Simulation summary

Q: What does r2SCAN+D3(BJ) give for trigonal TaPt2SSe5 (P3m1, No. 156)?
A: The lowest Γ-point phonon frequency excluding acoustic modes (imaginary reported as negative) is 20.01 cm-1.

Q: What does SevenNet-0 (machine-learned potential) give for TiNbNi2Zn2 (P-3m1)?
A: The lowest Γ-point phonon frequency excluding acoustic modes (imaginary reported as negative) is 61.10 cm-1.

Task: estimate the DFT-PBEsol result for cubic ZnO2 ((001) biaxial strain, ε = -3%).
Answer: lowest Γ-point phonon frequency excluding acoustic modes (imaginary reported as negative) 112.3 cm-1, average high-frequency dielectric constant 4.225 and long-wavelength refractive index n∞ averaged over polarisation directions 2.055

Q: What does optB88-vdW give for cubic Si4GeC3 (P-43m, No. 215) ((001) biaxial strain, ε = -0.8%)?
A: The lowest Γ-point phonon frequency excluding acoustic modes (imaginary reported as negative) is 216.4 cm-1.

Q: What does DFT-PBEsol give for triclinic Ag2ScGaSSe3 (P1, No. 1)?
A: The lowest Γ-point phonon frequency excluding acoustic modes (imaginary reported as negative) is 19.93 cm-1, the average high-frequency dielectric constant is 8.082 and the long-wavelength refractive index n∞ averaged over polarisation directions is 2.843.

Task: estimate the PET-OMat-S (machine-learned potential) result for TiCoGe (P-62m) (-3.6% uniaxial strain along [11-20], other dimensions held).
Answer: lowest Γ-point phonon frequency excluding acoustic modes (imaginary reported as negative) 26.58 cm-1

Q: What does DFT-PBEsol give for rhombohedral CuSnAsTe (R3m, No. 160)?
A: The lowest Γ-point phonon frequency excluding acoustic modes (imaginary reported as negative) is 37.53 cm-1.

Task: estimate the DFT-HSE06 result for Fr4ZnP2 (R-3m).
Answer: lowest Γ-point phonon frequency excluding acoustic modes (imaginary reported as negative) 27.52 cm-1

Task: estimate the LDA+U result for cubic LiAg3TiSe4 (P-43m, No. 215).
Answer: lowest Γ-point phonon frequency excluding acoustic modes (imaginary reported as negative) 31.09 cm-1, average high-frequency dielectric constant 7.279, long-wavelength refractive index n∞ averaged over polarisation directions 2.698 and birefringence (ne − no) 0.000

Task: estimate the DFT-HSE06 result for B20 PtAl (P213) (+1.2% uniaxial strain along [111]).
Answer: lowest Γ-point phonon frequency excluding acoustic modes (imaginary reported as negative) 94.39 cm-1

Q: What does SevenNet-0 (machine-learned potential) give for tetragonal AgGaO2 (I-42d, No. 122)?
A: The lowest Γ-point phonon frequency excluding acoustic modes (imaginary reported as negative) is 42.37 cm-1.

Q: What does rev-vdW-DF2 give for rhombohedral Te2Se (R3m, No. 160) (pressure: 1 GPa)?
A: The lowest Γ-point phonon frequency excluding acoustic modes (imaginary reported as negative) is 92.46 cm-1, the average κL at 300 K is 3.108 W/mK, the κ_lat ⊥ c at 300 K is 3.964 W/mK, the lattice thermal conductivity in the c direction at 300 K is 1.395 W/mK and the isotropic average of the lattice thermal conductivity tensor at 300 K in the absence of isotopic disorder is 3.146 W/mK.

Task: estimate the DFT-r2SCAN result for Cu2CdGeTe4 (I-42m) (at 2 GPa).
Answer: lowest Γ-point phonon frequency excluding acoustic modes (imaginary reported as negative) 40.14 cm-1

Task: estimate the DFT-HSE06 result for D019 Ni3Sn (uniaxial [1-100] strain of +1.2%).
Answer: lowest Γ-point phonon frequency excluding acoustic modes (imaginary reported as negative) 98.76 cm-1

Task: estimate the PET-OMat-S (machine-learned potential) result for orthorhombic CN (Pnnm, No. 58) ((010) biaxial strain, ε = -1.5%).
Answer: lowest Γ-point phonon frequency excluding acoustic modes (imaginary reported as negative) 231.0 cm-1

Task: estimate the DFT-r2SCAN result for orthorhombic AlNbO4 (Pnc2, No. 30) (uniaxial [100] strain of +0.8%).
Answer: lowest Γ-point phonon frequency excluding acoustic modes (imaginary reported as negative) 148.8 cm-1